Simulation summary

When C15H10O2 [P-1] is calculated with evGW0@r2SCAN, the calculated bandgap energy is 3.79 eV. We ran HSE06+D3 on C6H10BrNPbS2 [P-1] and found that its calculated bandgap energy is 4.08 eV. We ran r2SCAN on Cu2HgPbS3Se [Cm] and found that its ΔH_f is -0.29 eV per atom. When Ba2Ag2O2Se [Immm] is calculated with PBEsol, the mean atomic volume is 20.9 Å^3/atom.